Computed values

compound	symmetry	case	theory	remark	result	observed
hexagonal AlB₅N₆	P6̄2m	-	revTPSS	-	orientationally averaged effective hole mass (harmonic average) 0.912 m0	-
Na2Mg2CS	P4mm	-	WC	-	orientationally averaged effective hole mass (harmonic average) 0.927 m0	-
4H-carborundum	-	(0001) plane strained biaxially by +2%, remaining dimensions unchanged	GLLB-SC	-	orientationally averaged effective hole mass (harmonic average) 0.518 m0	unstrained SiC (4H, P63mc): hole mass 1 m_e (300 K)
trigonal Ga₂AlP₃	P3m1	-	DFT-PBE	-	orientationally averaged effective hole mass (harmonic average) 0.249 m0	-
HfSiO4	P2/c	at 8 GPa	SCAN	doubtful	orientationally averaged effective hole mass (harmonic average) 1.911 m0	-
monoclinic In₂GaP₃	Cm	atomic ordering with Cm symmetry	DFT (LDA)	-	orientationally averaged effective hole mass (harmonic average) 0.151 m0; energy relative to the Imm2 ordering 8.165 meV atom⁻¹	-
LaAlO3	Imma	+3.6% biaxial strain in the (001) plane, other dimensions held	DFT-r2SCAN	doubtful	orientationally averaged effective hole mass (harmonic average) 1.715 m0	-
rhombohedral AsI₃ (arsenous iodide)	R3̄	ε = +1.6% along [11̄00], all other strain components zero	PBEsol+D3(BJ)	doubtful	orientationally averaged effective hole mass (harmonic average) 1.307 m0	-
FeGa3	P42/mnm	+2% biaxial strain in the (001) plane	DFT-PBE	-	orientationally averaged effective hole mass (harmonic average) 0.911 m0; energy relative to the unstrained structure 6.951 meV atom⁻¹; average in-plane stress (σ_xx + σ_yy)/2 (tensile > 0) 3.370 GPa	-
La2BiAl3O9	P-3m1	-	DFT-PBE	doubtful	orientationally averaged effective hole mass (harmonic average) 1.302 m0	-
hexagonal ordered AlSe₀.₅S₀.₅	P6̄m2	fixed Ga₂SeS cell	PBE+D3(BJ)	-	orientationally averaged effective hole mass (harmonic average) 0.450 m0	-
monoclinic TiSi₂O₆	C2	-	mBJ	-	orientationally averaged effective hole mass (harmonic average) 3.572 m0	-
ScSb5O12	R-3m	-	DFT-PBEsol	-	orientationally averaged effective hole mass (harmonic average) 1.311 m0	-
monoclinic ordered W₀.₇₅Mo₀.₂₅S₁.₅Te₀.₅	Pm	biaxially strained by -0.75% in the (001) plane	r²SCAN+D3(BJ)	-	orientationally averaged effective hole mass (harmonic average) 0.920 m0; energy relative to the unstrained structure 1.861 meV atom⁻¹; average in-plane stress (σ_xx + σ_yy)/2 (tensile > 0) -1.903 GPa	-
rock-salt rubidium bromide	Fm3̄m	biaxially strained by +1.5% in the (110) plane	DFT-r2SCAN	-	orientationally averaged effective hole mass (harmonic average) 1.713 m0	-
BaMg3Al2Nb2O12	I4mm	-	DFT-r2SCAN	doubtful	orientationally averaged effective hole mass (harmonic average) 1.251 m0	-
rhombohedral ordered AgTa₀.₅Nb₀.₅O₃	R3	biaxially strained by +2% in the (0001) plane	DFT-PBEsol	-	orientationally averaged effective hole mass (harmonic average) 2.064 m0; energy relative to the unstrained structure 6.425 meV atom⁻¹; average in-plane stress (σ_xx + σ_yy)/2 (tensile > 0) 4.413 GPa	-
Nb2SnO6	P-3m1	at 2 GPa	GLLB-SC	-	orientationally averaged effective hole mass (harmonic average) 1.652 m0	-
orthorhombic ordered Zr₀.₅Hf₀.₅O₂	Pnc2	-	WC	doubtful	orientationally averaged effective hole mass (harmonic average) 2.432 m0	-
Lu2Ge2O5	P-3m1	-	LDA (VWN)	-	orientationally averaged effective hole mass (harmonic average) 1.846 m0	-
ordered W₀.₅Mo₀.₅S₁.₂₅Se₀.₇₅	-	2D form	optB88-vdW	doubtful	orientationally averaged effective hole mass (harmonic average) 3.010 m0	-
alpha-quartz GeO2	P3221	-	TASK	doubtful	orientationally averaged effective hole mass (harmonic average) 4.139 m0	-
rhombohedral Hf₈O₁₃	R3̄	biaxially strained by -1.6% in the (101̄0) plane	DFT-PBEsol	doubtful	orientationally averaged effective hole mass (harmonic average) 0.597 m0	-
monoclinic In₂O₃ (diindium trioxide)	C2/m	biaxially strained by -2% in the (100) plane	DFT-PBEsol	doubtful	orientationally averaged effective hole mass (harmonic average) 2.911 m0	-
ScSi2TaO8	I-4m2	-	rSCAN	-	orientationally averaged effective hole mass (harmonic average) 2.514 m0	-
monoclinic ScTaCl₈	P2	-	PBE+D3(BJ)	doubtful	orientationally averaged effective hole mass (harmonic average) 2.159 m0	-
monoclinic CuAlMo₂O₈	P2	-	DFT-PBEsol	-	orientationally averaged effective hole mass (harmonic average) 1.491 m0	-
orthorhombic ordered Ge₀.₂Si₀.₈	Imma	-	DFT-PBE	-	orientationally averaged effective hole mass (harmonic average) 0.192 m0	-
lonsdaleite (carbon)	-	-	DFT (LDA)	-	orientationally averaged effective hole mass (harmonic average) 0.464 m0	C (diamond, Fd-3m): hole mass 0.75 m_e (Hall effective mass)
gamma-Si3N4	Fd-3m	-	DFT-PBE	-	orientationally averaged effective hole mass (harmonic average) 0.811 m0	-
tetragonal MgSnO₃ (magnesium metastannate)	P4mm	-	PBE+D3(BJ)	doubtful	orientationally averaged effective hole mass (harmonic average) 2.476 m0	-
Ge3Si3N8	R3	-3% biaxial strain in the (0001) plane	GLLB-SC	doubtful	orientationally averaged effective hole mass (harmonic average) 1.522 m0	-